DFT results

Formula  Symmetry  System  Theory  Remark  Result  measured
CsLaSTe  R3m  neutral V_Cs center, 28 atoms per supercell, pure elements as reference  MACE-MPA-0 (machine-learned potential)  -  formation energy 2.13 eV  -
YbBi2O4I  P4/mmm  neutral I-on-Yb antisite, 32-atom cell, from the pure elements  DFT-HSE06  doubtful: it includes the strain energy of another functional's geometry  formation energy 8.44 eV  -
Al5P2Sb3 (100) surface  I-4m2  8.3 Å thick film  r²SCAN+rVV10+SOC  doubtful: it includes the strain energy of another functional's geometry  surface formation energy 0.80 J/m2  -
Al7As2Sb5  Cm  neutral V_Al center (site 7 of 7), cell size N_atoms = 42  DFT-r2SCAN  doubtful  total spin moment m_s of the cell 0.426 μ_B; maximum site-projected spin moment 0.084 μ_B  -
L12 TaRh3  -  Zr_Ta center, 1 of 8 replaced  TPSS  doubtful: it includes the strain energy of another functional's geometry  substitutional energy -0.49 eV  -
orthorhombic barium disilicide  -  Mg_Si center (site 2 of 3), 1 of 16 replaced  AM05  -  calculated widest band gap in the vicinity of the Fermi level 0.461 eV; calculated energy of the lowest unoccupied state relative to the highest occupied state 0.461 eV  undoped BaSi2 (orthorhombic, BaSi2 type, Pnma): band gap 1.3 eV (300 K, indirect; one of two listed values)
Al2PAs  P3m1  neutral V_As center (site 4 of 4), 64 atoms per supercell, pure elements as reference  DFT-HSE06  doubtful: it includes the strain energy of another functional's geometry  formation energy 4.38 eV  -
NaSrGaF6  P312  -  AM05  doubtful: it includes the strain energy of another functional's geometry  ΔH_f -3.05 eV atom⁻¹  -